When AcScMgGe$_{2}$ (space group No. 119) is calculated with r2SCAN, the volume per atom is 24.1 Å³/atom.
We ran r2SCAN on Sc$_{4}$GeCAs (space group No. 107) and found that its ε$_{2}$^inter(0.5 eV) is 17, its ε$_{2}$^inter(0.75 eV) is 16, its ε$_{2}$^inter(1 eV) is 18, its ε$_{2}$^inter(1.25 eV) is 13, its ε$_{2}$^inter(1.5 eV) is 12 and its ε$_{2}$^inter(2 eV) is 14.
We ran r²SCAN+rVV10 on C3H6Cl9N7OP6 (space group P-1) and found that its C 2p PDOS per atom integrated over occupied states is 3.0, its VBM-referenced center of mass of the occupied C 2p partial DOS is -4.45 eV, its H 1s PDOS per atom integrated over occupied states is 0.7, its VBM-referenced center of mass of the occupied H 1s partial DOS is -4.67 eV, its P 3p PDOS per atom integrated over occupied states is 1.5 and its VBM-referenced center of mass of the occupied P 3p partial DOS is -5.99 eV.
When MgMn$_{2}$Br$_{6}$ (space group No. 12) is calculated with r²SCAN+U+rVV10 shifted to the HSE06 gap, the refractive index (589 nm, 36° from c) is 1.92, the n (E ∥ b, λ = 589 nm) is 1.96 and the refractive index at 589 nm in a direction 49° from the a axis is 1.96.